Simulation summary

With DFT (PBEsol), we obtain for Sr<sub>4</sub>BaN<sub>2</sub>Se<sub>2</sub> [C2/m, No. 12] a volume of 26.5 Å³ per atom.

With TM, we obtain for CoHf<sub>2</sub>N [Cmcm, No. 63] ([010] axis strained uniaxially by -2.4%) a density of states within about 0.2 eV of the Fermi level of 0.636 states/eV per atom, an energy relative to the unstrained cell of 6.854 meV/atom and a uniaxial stress, positive in tension of -6.738 GPa.

With DFT-LDA, we obtain for Ge<sub>4</sub>S<sub>5</sub>O<sub>3</sub> [P1, No. 1] a mean electron effective mass of 0.63 electron masses.

Calculations on Co<sub>4</sub>TiSc [F-43m, No. 216] (at the lattice parameters of ScHfCo<sub>4</sub>) with r2SCAN+rVV10 (remark: doubtful) yield a net magnetic moment of 0.65 μB per atom.

Calculations on W<sub>2</sub>VC<sub>2</sub> [Immm, No. 71] with SevenNet-l3i5 (machine-learned potential) (remark: without LO-TO splitting) yield a highest zone-center phonon frequency of 619 cm⁻¹.

With DFT (PBEsol), we obtain for ordered Al<sub>0.5</sub>Ga<sub>0.5</sub> [P-6m2, No. 187] a bulk modulus of 69 GPa.

Calculations on AgBa<sub>2</sub> [I4/mcm, No. 140] with HSE06 hybrid DFT yield a volume of 46.0 Å³ per atom.

With HSE06 hybrid DFT, we obtain for Ag<sub>3</sub>AsSe<sub>4</sub> [P-43m, No. 215] (-2.4% biaxial strain parallel to (111)) an energy relative to the unstrained cell of 6.199 meV/atom and a mean in-plane stress, positive in tension of -1.561 GPa.